Computed values

[r²SCAN] V7Pt (space group I4/mmm), W substituting for V (next to 4 Pt and 10 V), 1 in 28: electronic density of states near the Fermi level (within about 0.4 eV) = 0.830 states/eV per atom
[DFT-LDA] Cu8Al3 (space group C2/m), Pb substituting for Al (next to 1 Al and 11 Cu), 11.1% Pb: electronic density of states near the Fermi level (within about 0.4 eV) = 0.259 states/eV per atom
[HSE06+D3(BJ)] TaSn2S3Te2Se (space group Cm): electronic density of states near the Fermi level (within about 0.4 eV) = 0.221 states/eV per atom
[rVV10] V2Sn2S5Se3 (space group Cm): electronic density of states near the Fermi level (within about 0.4 eV) = 0.513 states/eV per atom, spin polarization P close to the Fermi level = 16.17 %, maximum site-projected spin moment = 1.083 μB
[HSEsol] Pt4S4Se3Te (space group Pm), Bi_S center (site 3 of 4), 1 of 8 replaced: electronic density of states near the Fermi level (within about 0.4 eV) = 0.183 states/eV per atom
[LAK] hP16-WB3: electronic density of states near the Fermi level (within about 0.4 eV) = 0.081 states/eV per atom
[r²SCAN] BaNbP2O8 (space group P-3m1), Si_P center, dopant: Si, 16.7%: electronic density of states near the Fermi level (within about 0.4 eV) = 0.340 states/eV per atom
[HSE12s] NbW3MoC5 (space group P3m1): electronic density of states near the Fermi level (within about 0.4 eV) = 0.236 states/eV per atom